Calculated properties

## Ir3Ta in P63/mmc, hexagonal
DFT (PBEsol) results
min. optical phonon freq. at Γ (imag. as negative): 111.4 cm^-1